First-principles data

With r2SCAN, we obtain for BP (F-43m) with 6.25% of the P atoms replaced by O (2.7×10²¹ cm⁻³) (periodically repeated neutral impurity with 3m point symmetry, at the pure host's r2SCAN lattice constants, SOC not included) (remark: not checked against measurements) a magnetic moment per impurity atom of 1 μB, a μ(O) of 0.04 μB and a spin magnetic moment on the atoms coordinating O of 0.33 μB.
Calculations on Al on Si's site next to interstitial H in alpha-quartz SiO2 [P3221] (net spin 1 μB at charge -1 and 0 μB at charge -2) with HISS (remark: one charge is never the lowest (negative U); the pair isn't bound at some charges; this method missed its lab check) yield an E(2−/−) - E_VBM of 6.66 eV and an E_CBM - E(2−/−) of 2.31 eV.
Calculations on an O atom (neighbours Ga at 1.90 Å (which has 4 O), Zn at 2.01 Å (4 O), In at 2.17 Å (5 O), In at 2.28 Å (6 O)) in amorphous phase of In-Ga-Zn-O with 3:1:1 cation stoichiometry (non-defective cell, melt-quench realization 6, spectrum broadened by 1 eV, photon energies calibrated using the experimental ZnO peak) with LAK with a full core hole on r2SCAN geometries (remark: such values missed their lab check; a learned potential made the glass) yield an O K-edge absorption threshold (taken at a cross-section of 0.25 Mb) of 532.34 eV, a centroid energy of the O K-edge absorption spectrum between 528 and 548 eV of 538.56 eV, a location of the 1st of 2 maxima in the O K-edge absorption cross-section of 534.3 eV and a hν at the 2nd of 2 O K-edge absorption maxima of 537.9 eV.
With r2SCAN, we obtain for an O atom (bonded to 1 Ga and 2 Zn; 2.90 Å from the defect) at an O vacancy (charge 0; the missing O was bonded to 1 Ga and 3 Zn; nearest metals Zn at 1.4 Å, Ga at 1.6 Å, Zn at 2.4 Å, Zn at 2.6 Å and Zn at 3.3 Å) in amorphous phase of In-Ga-Zn-O with 1:3:6 cation stoichiometry (remark: such values missed their lab check; a learned potential made the glass; includes a lasting rearrangement of the glass) a C_Q(¹⁷O) of 5.65 MHz and a quadrupole asymmetry parameter η of 0.61.
Calculations on InP (space group F-43m) doped with 6.1×10²⁰ cm⁻³ Hf occupying 3.12% of the In sublattice (periodically arranged neutral impurities, cell dimensions from r2SCAN+rVV10 for the undoped crystal, no spin-orbit interaction) with LAK on r2SCAN geometries (remark: not checked against measurements; dopant states pin the Fermi level, so the carrier count is an estimate) yield a Ē_d,maj − EV of the lowest Hf d level in the CB of 1.97 eV, an E_min(Hf d, majority spin, CB) − E_VBM of 1.88 eV, a top of the lowest spin-majority Hf d-derived band in the CB, measured from the VBM of 2.07 eV, a lowest majority-spin Hf d-level occupancy in the CB of 46 % and a Hf character of the lowest majority spin Hf d-derived conduction-band level of 57 %.
Calculations on an O atom (bonded to 3 In and 1 Ga; to 2 In and 1 Ga without the defect; 3.76 Å from the defect) at interstitial H (charge -1; as a hydroxyl; nearest metals Ga at 2.3 Å, Zn at 2.5 Å, In at 2.6 Å, Ga at 3.1 Å and In at 3.1 Å) in amorphous phase of In-Ga-Zn-O with 2:3:1 cation stoichiometry with r2SCAN (remark: such values missed their lab check; a learned potential made the glass; metals trap two of the electrons, and in HSE06 such forms are almost never as stable as charge +1; includes a lasting rearrangement of the glass) yield a C_Q(¹⁷O) of 2.91 MHz and a quadrupole asymmetry parameter η of 0.54.
With DD-r2SCAN + one-dimensional multiphonon theory with HSE06 coupling, we obtain for a C atom occupying a Si lattice site (C(Si)) in beta-silicon nitride (net magnetization 1 μB (q = -1), 0 μB (q = -2)) (remark: one charge is never the lowest (negative U); such values missed their lab check badly, and real capture can be far faster) a direct multiphonon-emission cross section for conduction-band electron capture at room temperature, q = -1 of 6.7e-17 cm².
With r2SCAN+rVV10, we obtain for the reaction PH3(g) → PH2* + H* (dissociative adsorption) at the two atoms of one dimer (bare As and bare As) on clean InAs(001)-β2(2×4) (the dimer is a top one, 2.96 nm² cell) a product-state bond length of the newly formed P–As bond of 2.33 Å and a product-state bond length of the newly formed H–As bond of 1.51 Å.